First-principles data

When rutile TiO2 with 1 Nd for Ti and 1 interstitial H in 8 formula units (lowest arrangement found, stress-free, space group P1) is calculated with r2SCAN+rVV10 (remark: not checked against measurements; the rutile cell is partly reconstructed), the Nd-site ECoN is 6.1, the largest deviation of Nd from its ideal lattice site is 0.34 angstrom, the largest deviation of O from its ideal lattice site is 0.49 angstrom, the avg. bond distance for H is 0.976 angstrom, the minimum first-shell bond length R_min of H is 0.976 angstrom and the H-site ECoN is 1.
When vacancy-compensated Nd-doped Pca2₁ ZrO2, Nd on 6.25% of cation sites and vacancies on 1.56% of O sites (no applied stress, one SQS realization with cell contents Zr30Nd2O63) is calculated with r2SCAN+rVV10, the effective coordination of Nd atoms is 6.5, the mean bond length of neodymium atoms is 2.351 angstrom, the effective coordination of Zr atoms is 6.6, the mean bond length of zirconium atoms is 2.144 angstrom, the effective coordination of O atoms is 3.3 and the mean bond length of oxygen atoms is 2.149 angstrom.